Computed values

| Compound | Space group | Functional | IP of the freestanding monolayer [eV] | Vacuum-level shift from one side of a freestanding layer to the other [eV] | Calculated bandgap difference ΔE_g (isolated layer minus bulk crystal) [eV] | Total magnetic moment per area of an isolated single layer [μB per nm²] |
|---|---|---|---|---|---|---|
| Te2I | P4/nmm | r²SCAN+rVV10 | 5.77 | 0.00 | 0.00 | 0 |